nickel oxide NiO, 2D slab, uniaxial ΔL/L0 = -2.4% along the in-plane direction orthogonal to a shortest lattice vector by WC → net spin moment 0.48 Bohr magnetons per atom
PdSeS (No. 14), +1% [001] uniaxial strain by rVV10 (remark: without LO-TO splitting) → highest phonon wavenumber at q = 0 (without LO–TO splitting) 400 1/cm
PbSnSeTe (R3m), -3.6% biaxial strain in the (0001) plane, other dimensions held by PET-OMat-S (machine-learned potential) → strain energy per atom 23.24 meV per atom, average in-plane stress (tensile positive) -3.534 GPa
Sr2MgReO6 (Fm-3m) by r²SCAN → electronic DOS in a window of about ±0.2 eV centered on the Fermi energy 0.334 states/eV per atom, near-EF spin polarization 99.61 %, largest atomic spin magnetic moment 0.475 Bohr magnetons
lanthanum manganese oxide La2Mn2O7 (No. 227), in the Y2Mn2O7 lattice by HSE03 → largest atomic spin magnetic moment 2.579 Bohr magnetons
ordered W0.5Mo0.5Te2, 2D slab, biaxially strained in plane by +2.4% by HSE06@PBE → calculated Eg (direct) 1.331 eV
VHf3S4Se4 (No. 164) by PBE+D3(BJ) → heat of formation -1.33 eV atom⁻¹
CoPd3 (Pm-3m) by BLYP → Debye temperature (elastic) 285.0 K
TiSi (Cmmm), -1.2% uniaxial strain along [001] by GGA-PBEsol (remark: without LO-TO splitting) → highest phonon wavenumber at q = 0 (without LO–TO splitting) 373 1/cm
magnesium zinc selenide Mg5ZnSe6 (No. 65) by mBJ → calculated band gap Eg 1.72 eV
Sr2CuSbO6 (No. 225), -1% [001] uniaxial strain by GGA-PBEsol → electronic DOS in a window of about ±0.2 eV centered on the Fermi energy 0.329 states/eV per atom, largest atomic spin magnetic moment 0.012 Bohr magnetons, strain energy per atom 0.525 meV per atom, tension-positive uniaxial stress -1.282 GPa
AlBAs2 (P3m1) by HSEsol → calculated band gap Eg 0.00 eV
calcium hafnium oxide CaHfO3 (No. 221), in the CaTiO3 lattice by r²SCAN (remark: doubtful) → direction-averaged hole mass mh (harmonic mean) 0.539 m_e
LaYAlGaO6 (No. 146), under biaxial strain of -3% in the (0001) plane by GGA-PBE → out-of-plane strain ε⊥ for the (0001) orientation 2.007 %
ordered Sn0.3125Ge0.6875 (No. 25), under biaxial strain of -1.5% in the (010) plane by GGA-PBEsol → electronic DOS in a window of about ±0.4 eV centered on the Fermi energy 0.069 states/eV per atom, strain energy per atom 4.365 meV per atom, average in-plane stress (tensile positive) -1.786 GPa
SnGeSiN4 (I212121) by TASK → CBM effective mass 0.28 m_e